First-principles data

Calculations on the reaction Si-O + CH3OH → Si-OCH3 + H-O of one molecule with one Si-O bond in carbon-doped oxide (SiCOH) with one CH3 per Si (amorphous Si22C22O33H66 model) (unperturbed host, one bond chosen as typical (1.63 Å): attacked Si coordinated by 3 O and 1 C, leaving O by 2 Si, angle to the bond 148°) with r²SCAN+rVV10 (remark: the glass is a bond-switching model) yield a Bader effective charge of the Si being attacked of 3.15 e and a Bader charge q(O) of the leaving atom of -1.65 e. With r²SCAN+rVV10, we obtain for the reaction Si-O + H2S → Si-SH + H-O of one molecule with one Si-O bond in BPSG (Si28B6P4O75 model, Si:B:P = 14:3:2) (at one 1.6 Å bond picked for a low product, with the attacked Si bonded to 4 O, and the leaving O to 1 B and 1 Si at an angle of 140° to the bond, with the molecule beside it, before it reacts) (remark: the glass is a bond-switching model) a Bader effective charge of the Si being attacked of 3.28 e, a Bader charge q(O) of the leaving atom of -1.63 e, a Bader effective charge of the S atom originating from the molecule of 0.07 e and a Bader charge on the transferred H atom of -0.03 e. With r²SCAN+rVV10, we obtain for the reaction Si-H + H2 → Si-H + H2 of one molecule with one Si-H bond in silicon-rich amorphous SiN:H containing 13 at.% hydrogen (modeled as Si52N56H16) (at one 1.49 Å bond picked for a low transition state, with the attacked Si bonded to 1 H, 2 N and 1 Si, and the leaving H to 1 Si, with the molecule beside it, before it reacts) (remark: the glass is a bond-switching model) a Bader effective charge of the Si being attacked of 2.37 e, a Bader charge q(H) of the leaving atom of -0.65 e, an AIM charge on the attacking hydrogen atom from the reactant molecule of 0.01 e and a Bader charge on the transferred H atom of -0.02 e. With r²SCAN+rVV10, we obtain for the reaction Si-CH3 + CH3OH → Si-OCH3 + CH4 of one molecule with one Si-CH3 bond in a-SiC:H with 42 at.% H (modeled as Si40C44H60) (at one 1.89 Å bond picked for a low product, with the attacked Si bonded to 4 C, and the leaving C to 3 H and 1 Si at angles of 104°, 109° and 122° to the bond, at the transition state) (remark: the glass is a bond-switching model) a Bader effective charge of the Si being attacked of 2.74 e, a Bader charge q(C) of the leaving atom of -0.52 e, a Bader effective charge of the O atom originating from the molecule of -1.25 e and a Bader charge on the transferred H atom of 0.46 e. Calculations on the reaction Si-N + HBr → Si-Br + H-N of one molecule with one Si-N bond in amorphous Si4O5N2 (at one 1.62 Å bond picked for a low transition state, with the attacked Si bonded to 4 N, and the leaving N to 2 Si at an angle of 142° to the bond, in the product) with r²SCAN+rVV10 (remark: a learned potential made the glass; the attacked bond doesn't fully break) yield a Bader effective charge of the Si being attacked of 3.02 e, a Bader charge q(N) of the leaving atom of -1.96 e, a Bader effective charge of the Br atom originating from the molecule of -0.68 e and a Bader charge on the transferred H atom of 0.44 e.